Computed values

crystal & space group & method & computed band gap [eV] \\
\hline
TiW3CN3 & P4mm & HSE06 & 0.00 \\